Computed values

Task: estimate the r²SCAN+rVV10 result for polar orthorhombic (Pca21) HfO<sub>2</sub> with Ti on 6.25% of the cation sites (zero external stress, one Hf<sub>30</sub>Ti<sub>2</sub>O<sub>64</sub> SQS supercell, one domain, index 1 for the long axis and 3 for the polar axis, pointing along P relative to fluorite) (remark: not checked against measurements).
Answer: piezoelectric constant d33 -2.1 pm/V, piezoelectric constant d31 -4.4 pm/V, piezoelectric constant d32 -2.1 pm/V, piezoelectric constant d15 -4.1 pm/V, piezoelectric constant d24 6.7 pm/V and piezoelectric constant d33,f of a clamped film (along c) -3.90 pm/V

Q: What does HSE06 give for aluminum- and scandium-doped Pca2_1 Hf<sub>0.5</sub>Zr<sub>0.5</sub>O<sub>2</sub> with the two dopants on 3.12% and 3.12% of the cation sites respectively and 1.56% of the O sites vacant for charge compensation (zero external stress, one Hf<sub>15</sub>Zr<sub>15</sub>AlScO<sub>63</sub> SQS supercell, one domain, index 1 for the long axis and 3 for the polar axis, pointing along P relative to fluorite) (remark: not checked against measurements)?
A: The piezoelectric constant d33 is -1.7 pm/V, the piezoelectric constant d31 is -5.6 pm/V, the piezoelectric constant d32 is -1.7 pm/V, the piezoelectric constant d15 is -4.7 pm/V, the piezoelectric constant d24 is 7.0 pm/V and the piezoelectric constant d33,f of a clamped film (along c) is -3.49 pm/V.

Q: What does HSE06 give for wurtzite-structure AlN containing 16.7 at.% magnesium and 16.7 at.% hafnium relative to total cations (zero stress, one Al<sub>32</sub>Mg<sub>8</sub>Hf<sub>8</sub>N<sub>48</sub> special quasirandom structure (SQS), single-domain) (remark: the same calculation in r2SCAN+rVV10 missed its lab check)?
A: The piezoelectric constant d33 is 17.0 pm/V, the piezoelectric constant d31 is -6.1 pm/V, the piezoelectric constant d15 is -2.8 pm/V and the piezoelectric constant d33,f of a clamped film (along c) is 10.52 pm/V.

Q: What does r²SCAN+rVV10 give for polar orthorhombic (Pca21) HfO2 with Y on 12.5% of the cation sites, Si on 6.25% of the cation sites and compensating vacancies on 3.12% of the O sites (stress-free, one quasi-random Hf26Y4Si2O62 cell, single domain, axis 1 the long one and 3 along the polarization as counted from fluorite) (remark: not checked against measurements; the polar phase is strongly distorted; functionals disagree widely)?
A: The piezoelectric constant d33 is -2.7 pm/V and the piezoelectric constant d33,f of a clamped film (along c) is -4.80 pm/V.

Task: estimate the LDA result for wurtzite AlN with In on 25% of the cation sites, with the dopants filling adjacent basal planes in turn (stress-free, Al36In12N48 cell, single domain) (remark: the same calculation in r2SCAN+rVV10 missed its lab check).
Answer: piezoelectric constant d33 4.9 pm/V, piezoelectric constant d31 -2.4 pm/V, piezoelectric constant d15 -5.5 pm/V and piezoelectric constant d33,f of a clamped film (along c) 3.49 pm/V

Q: What does r²SCAN+rVV10 give for polar orthorhombic (Pca21) ZrO2 with Sc on 12.5% of the cation sites and Ta on 12.5% of the cation sites (stress-free, one quasi-random Zr24Sc4Ta4O64 cell, single domain, axis 1 the long one and 3 along the polarization as counted from fluorite) (remark: not checked against measurements)?
A: The piezoelectric constant d33 is -2.5 pm/V, the piezoelectric constant d31 is -4.0 pm/V, the piezoelectric constant d32 is -2.8 pm/V, the piezoelectric constant d15 is -3.9 pm/V, the piezoelectric constant d24 is 8.1 pm/V and the piezoelectric constant d33,f of a clamped film (along c) is -4.46 pm/V.

Q: What does r²SCAN+rVV10 give for wurtzite-structure GaN containing 8.33 at.% magnesium and 8.33 at.% titanium relative to total cations (zero stress, one Ga<sub>40</sub>Mg<sub>4</sub>Ti<sub>4</sub>N<sub>48</sub> special quasirandom structure (SQS), single-domain) (remark: this method missed its lab check)?
A: The piezoelectric constant d33 is 4.0 pm/V, the piezoelectric constant d31 is -1.8 pm/V, the piezoelectric constant d15 is -3.0 pm/V and the piezoelectric constant d33,f of a clamped film (along c) is 2.91 pm/V.

Task: estimate the r2SCAN result for wurtzite-structure AlN containing 25 at.% beryllium and 25 at.% silicon relative to total cations (zero stress, one Al<sub>24</sub>Be<sub>12</sub>Si<sub>12</sub>N<sub>48</sub> special quasirandom structure (SQS), single-domain) (remark: the same calculation in r2SCAN+rVV10 missed its lab check).
Answer: piezoelectric constant d33 3.1 pm/V, piezoelectric constant d31 -1.1 pm/V, piezoelectric constant d15 -1.0 pm/V and piezoelectric constant d33,f of a clamped film (along c) 2.51 pm/V

Q: What does r²SCAN+rVV10 give for ZnO:Se (wurtzite, 8.33% of anion sites substituted) (no external stress, supercell composition Zn<sub>48</sub>O<sub>44</sub>Se<sub>4</sub>, one polar domain) (remark: this method missed its lab check)?
A: The piezoelectric constant d33 is 11.6 pm/V, the piezoelectric constant d31 is -5.9 pm/V, the piezoelectric constant d15 is -13.9 pm/V and the piezoelectric constant d33,f of a clamped film (along c) is 5.83 pm/V.

Task: estimate the r²SCAN+rVV10 result for Sc-doped wurtzite AlN with Sc on 8.33% of cation sites (zero stress, one Al<sub>44</sub>Sc<sub>4</sub>N<sub>48</sub> special quasirandom structure (SQS), single-domain).
Answer: piezoelectric constant d33 7.4 pm/V, piezoelectric constant d31 -2.9 pm/V, piezoelectric constant d15 -2.6 pm/V and piezoelectric constant d33,f of a clamped film (along c) 5.30 pm/V

Task: estimate the r²SCAN+rVV10 result for wurtzite GaN with B on 20.8% of the cation sites (stress-free, one quasi-random Ga38B10N48 cell, single domain) (remark: this method missed its lab check; functionals disagree widely).
Answer: piezoelectric constant d33 0.7 pm/V and piezoelectric constant d33,f of a clamped film (along c) 0.19 pm/V

Task: estimate the HSE06 result for wurtzite-structure GaN containing 25 at.% calcium and 12.5 at.% tantalum relative to total cations (zero stress, one Ga<sub>30</sub>Ca<sub>12</sub>Ta<sub>6</sub>N<sub>48</sub> special quasirandom structure (SQS), single-domain) (remark: the same calculation in r2SCAN+rVV10 missed its lab check; functionals disagree widely).
Answer: piezoelectric constant d33 3.6 pm/V and piezoelectric constant d33,f of a clamped film (along c) 0.12 pm/V

Task: estimate the r²SCAN+rVV10 result for La-doped wurtzite Al<sub>0.83</sub>Sc<sub>0.17</sub>N with La on 2.08% of cation sites (zero stress, one Al<sub>39</sub>Sc<sub>8</sub>LaN<sub>48</sub> special quasirandom structure (SQS), single-domain) (remark: this method missed its lab check).
Answer: piezoelectric constant d33 10.7 pm/V, piezoelectric constant d31 -4.1 pm/V, piezoelectric constant d15 -3.6 pm/V and piezoelectric constant d33,f of a clamped film (along c) 6.99 pm/V

Task: estimate the r²SCAN+rVV10 result for wurtzite AlN with P on 8.33% of the anion sites (stress-free, Al48P4N44 cell, single domain) (remark: this method missed its lab check).
Answer: piezoelectric constant d33 5.4 pm/V, piezoelectric constant d31 -2.1 pm/V, piezoelectric constant d15 -2.6 pm/V and piezoelectric constant d33,f of a clamped film (along c) 4.27 pm/V

Q: What does HSE06 give for polar orthorhombic (Pca21) Hf0.5Zr0.5O2 with Ba on 6.25% of the cation sites and Ta on 12.5% of the cation sites (stress-free, one quasi-random Hf13Zr13Ta4Ba2O64 cell, single domain, axis 1 the long one and 3 along the polarization as counted from fluorite) (remark: not checked against measurements)?
A: The piezoelectric constant d33 is -3.8 pm/V, the piezoelectric constant d31 is -14.1 pm/V, the piezoelectric constant d32 is -3.2 pm/V, the piezoelectric constant d15 is -8.8 pm/V, the piezoelectric constant d24 is 3.7 pm/V and the piezoelectric constant d33,f of a clamped film (along c) is -6.80 pm/V.

Q: What does r²SCAN+rVV10 give for w-GaN:Sc with Sc at 25% of cation sites, filling adjacent (0001) cation layers successively (no external stress, supercell composition Ga<sub>36</sub>Sc<sub>12</sub>N<sub>48</sub>, one polar domain) (remark: this method missed its lab check)?
A: The piezoelectric constant d33 is 3.7 pm/V, the piezoelectric constant d31 is -1.7 pm/V, the piezoelectric constant d15 is -7.9 pm/V and the piezoelectric constant d33,f of a clamped film (along c) is 2.54 pm/V.

Task: estimate the r2SCAN result for cation-codoped polar orthorhombic HfO<sub>2</sub> containing Sc (6.25% of cation sites) and Nb (6.25% of cation sites) (zero external stress, one Hf<sub>28</sub>Sc<sub>2</sub>Nb<sub>2</sub>O<sub>64</sub> SQS supercell, one domain, index 1 for the long axis and 3 for the polar axis, pointing along P relative to fluorite) (remark: not checked against measurements).
Answer: piezoelectric constant d33 -1.4 pm/V, piezoelectric constant d31 -4.6 pm/V, piezoelectric constant d32 -1.8 pm/V, piezoelectric constant d15 -3.8 pm/V, piezoelectric constant d24 7.0 pm/V and piezoelectric constant d33,f of a clamped film (along c) -3.19 pm/V

Q: What does r²SCAN+rVV10 give for polar orthorhombic (Pca21) ZrO2 with Be on 6.25% of the cation sites and compensating vacancies on 3.12% of the O sites (stress-free, one quasi-random Zr30Be2O62 cell, single domain, axis 1 the long one and 3 along the polarization as counted from fluorite) (remark: not checked against measurements)?
A: The piezoelectric constant d33 is -1.3 pm/V, the piezoelectric constant d31 is -2.0 pm/V, the piezoelectric constant d32 is -2.5 pm/V, the piezoelectric constant d15 is -2.2 pm/V, the piezoelectric constant d24 is 8.1 pm/V and the piezoelectric constant d33,f of a clamped film (along c) is -2.72 pm/V.

Q: What does HSE06 give for polar orthorhombic (Pca21) ZrO2 with La on 12.5% of the cation sites and compensating vacancies on 3.12% of the O sites (stress-free, one quasi-random Zr28La4O62 cell, single domain, axis 1 the long one and 3 along the polarization as counted from fluorite) (remark: not checked against measurements; the polar phase is strongly distorted; functionals disagree widely)?
A: The piezoelectric constant d33 is -0.5 pm/V and the piezoelectric constant d33,f of a clamped film (along c) is -1.41 pm/V.

Q: What does HSE06 give for wurtzite-structure AlN containing 4.17 at.% indium and 4.17 at.% gadolinium relative to total cations (zero stress, one Al<sub>44</sub>In<sub>2</sub>Gd<sub>2</sub>N<sub>48</sub> special quasirandom structure (SQS), single-domain) (remark: the same calculation in r2SCAN+rVV10 missed its lab check)?
A: The piezoelectric constant d33 is 6.0 pm/V, the piezoelectric constant d31 is -2.5 pm/V, the piezoelectric constant d15 is -3.1 pm/V and the piezoelectric constant d33,f of a clamped film (along c) is 4.38 pm/V.

Task: estimate the r2SCAN result for ZrO<sub>2</sub> in the polar orthorhombic Pca2_1 structure with Sc replacing 6.25% of the cations and O vacancies on 1.56% (compensating) and 1.56% (uncompensated) of the O sites (zero external stress, one Zr<sub>30</sub>Sc<sub>2</sub>O<sub>62</sub> SQS supercell, one domain, index 1 for the long axis and 3 for the polar axis, pointing along P relative to fluorite) (remark: not checked against measurements).
Answer: piezoelectric constant d33 -2.2 pm/V, piezoelectric constant d31 -2.6 pm/V, piezoelectric constant d32 -2.6 pm/V, piezoelectric constant d15 -2.8 pm/V, piezoelectric constant d24 9.7 pm/V and piezoelectric constant d33,f of a clamped film (along c) -3.76 pm/V

Task: estimate the r2SCAN result for Hf<sub>0.5</sub>Zr<sub>0.5</sub>O<sub>2</sub> (polar orthorhombic Pca2₁) doped with Y on 18.8% of the cation sublattice and charge-balanced by vacancies on 4.69% of O sites (zero external stress, one Hf<sub>13</sub>Zr<sub>13</sub>Y<sub>6</sub>O<sub>61</sub> SQS supercell, one domain, index 1 for the long axis and 3 for the polar axis, pointing along P relative to fluorite) (remark: not checked against measurements; the polar phase is strongly distorted; a more distorted form of the stress-free polar phase is lower; functionals disagree widely).
Answer: piezoelectric constant d33 -1.1 pm/V and piezoelectric constant d33,f of a clamped film (along c) -1.70 pm/V

Q: What does r²SCAN+rVV10 give for polar orthorhombic Hf<sub>0.25</sub>Zr<sub>0.75</sub>O<sub>2</sub> (space group Pca2₁) (zero external stress, one Zr<sub>24</sub>Hf<sub>8</sub>O<sub>64</sub> SQS supercell, one domain, index 1 for the long axis and 3 for the polar axis, pointing along P relative to fluorite) (remark: not checked against measurements)?
A: The piezoelectric constant d33 is -2.5 pm/V, the piezoelectric constant d31 is -2.4 pm/V, the piezoelectric constant d32 is -2.7 pm/V, the piezoelectric constant d15 is -2.7 pm/V, the piezoelectric constant d24 is 7.8 pm/V and the piezoelectric constant d33,f of a clamped film (along c) is -4.15 pm/V.

Task: estimate the r²SCAN+rVV10 result for wz-Zn<sub>0.67</sub>Mg<sub>0.33</sub>O with Ga and compensating vacancies on 12.5% and 6.25% of the cation lattice sites, respectively (zero stress, one Zn<sub>23</sub>Mg<sub>16</sub>Ga<sub>6</sub>O<sub>48</sub> special quasirandom structure (SQS), single-domain) (remark: this method missed its lab check).
Answer: piezoelectric constant d33 30.8 pm/V, piezoelectric constant d31 -12.2 pm/V, piezoelectric constant d15 -10.0 pm/V and piezoelectric constant d33,f of a clamped film (along c) 13.45 pm/V

Q: What does r2SCAN give for HfO<sub>2</sub> (polar orthorhombic Pca2₁) doped with Sm on 6.25% of the cation sublattice and charge-balanced by vacancies on 1.56% of O sites (zero external stress, one Hf<sub>30</sub>Sm<sub>2</sub>O<sub>63</sub> SQS supercell, one domain, index 1 for the long axis and 3 for the polar axis, pointing along P relative to fluorite) (remark: not checked against measurements)?
A: The piezoelectric constant d33 is -1.9 pm/V, the piezoelectric constant d31 is -3.5 pm/V, the piezoelectric constant d32 is -2.0 pm/V, the piezoelectric constant d15 is -3.8 pm/V, the piezoelectric constant d24 is 6.5 pm/V and the piezoelectric constant d33,f of a clamped film (along c) is -3.51 pm/V.

Task: estimate the LDA result for wurtzite GaN with Mg on 8.33% of the cation sites and Si on 8.33% of the cation sites (stress-free, one quasi-random Ga40Mg4Si4N48 cell, single domain) (remark: the same calculation in r2SCAN+rVV10 missed its lab check).
Answer: piezoelectric constant d33 3.1 pm/V, piezoelectric constant d31 -1.6 pm/V, piezoelectric constant d15 -3.6 pm/V and piezoelectric constant d33,f of a clamped film (along c) 2.22 pm/V

Q: What does LDA give for polar orthorhombic (Pca21) HfO2 with Pr on 6.25% of the cation sites and compensating vacancies on 1.56% of the O sites (stress-free, one quasi-random Hf30Pr2O63 cell, single domain, axis 1 the long one and 3 along the polarization as counted from fluorite) (remark: not checked against measurements)?
A: The piezoelectric constant d33 is -3.1 pm/V, the piezoelectric constant d31 is -1.2 pm/V, the piezoelectric constant d32 is -2.2 pm/V, the piezoelectric constant d15 is -1.9 pm/V, the piezoelectric constant d24 is 7.5 pm/V and the piezoelectric constant d33,f of a clamped film (along c) is -4.26 pm/V.

Task: estimate the PBEsol result for wurtzite-structure GaN containing 4.17 at.% strontium and 4.17 at.% tin relative to total cations (zero stress, one Ga<sub>44</sub>Sr<sub>2</sub>Sn<sub>2</sub>N<sub>48</sub> special quasirandom structure (SQS), single-domain) (remark: the same calculation in r2SCAN+rVV10 missed its lab check).
Answer: piezoelectric constant d33 3.4 pm/V, piezoelectric constant d31 -1.7 pm/V, piezoelectric constant d15 -3.9 pm/V and piezoelectric constant d33,f of a clamped film (along c) 2.39 pm/V

Q: What does PBEsol give for HfO<sub>2</sub> (polar orthorhombic Pca2₁) doped with Ca on 3.12% of the cation sublattice and charge-balanced by vacancies on 1.56% of O sites (zero external stress, one Hf<sub>31</sub>CaO<sub>63</sub> SQS supercell, one domain, index 1 for the long axis and 3 for the polar axis, pointing along P relative to fluorite) (remark: not checked against measurements)?
A: The piezoelectric constant d33 is -1.8 pm/V, the piezoelectric constant d31 is -2.1 pm/V, the piezoelectric constant d32 is -2.2 pm/V, the piezoelectric constant d15 is -2.4 pm/V, the piezoelectric constant d24 is 7.2 pm/V and the piezoelectric constant d33,f of a clamped film (along c) is -3.22 pm/V.

Task: estimate the HSE06 result for Si-doped polar orthorhombic (Pca2_1) ZrO<sub>2</sub> with Si on 6.25% of cation sites, the dopants filling adjacent cation planes normal to the polar phase's c axis in turn (σ = 0, Zr<sub>30</sub>Si<sub>2</sub>O<sub>64</sub> simulation cell, monodomain, direction 1 = longest axis, direction 3 = +P defined from the fluorite structure) (remark: not checked against measurements).
Answer: piezoelectric constant d33 -2.2 pm/V, piezoelectric constant d31 -7.2 pm/V, piezoelectric constant d32 -2.7 pm/V, piezoelectric constant d15 -9.7 pm/V, piezoelectric constant d24 7.7 pm/V and piezoelectric constant d33,f of a clamped film (along c) -4.37 pm/V

Q: What does HSE06 give for wurtzite-structure AlN containing 8.33 at.% magnesium and 8.33 at.% hafnium relative to total cations (zero stress, one Al<sub>40</sub>Mg<sub>4</sub>Hf<sub>4</sub>N<sub>48</sub> special quasirandom structure (SQS), single-domain) (remark: the same calculation in r2SCAN+rVV10 missed its lab check)?
A: The piezoelectric constant d33 is 9.1 pm/V, the piezoelectric constant d31 is -3.5 pm/V, the piezoelectric constant d15 is -2.8 pm/V and the piezoelectric constant d33,f of a clamped film (along c) is 6.40 pm/V.

Q: What does PBEsol give for aluminum- and yttrium-doped Pca2_1 HfO<sub>2</sub> with the two dopants on 6.25% and 6.25% of the cation sites respectively and 3.12% of the O sites vacant for charge compensation (zero external stress, one Hf<sub>28</sub>Al<sub>2</sub>Y<sub>2</sub>O<sub>62</sub> SQS supercell, one domain, index 1 for the long axis and 3 for the polar axis, pointing along P relative to fluorite) (remark: not checked against measurements; the polar phase is strongly distorted; uncertain, as one strain is very soft)?
A: The piezoelectric constant d33 is 20.7 pm/V, the piezoelectric constant d31 is -136.1 pm/V, the piezoelectric constant d32 is -79.1 pm/V, the piezoelectric constant d15 is 401.6 pm/V and the piezoelectric constant d24 is 134.2 pm/V.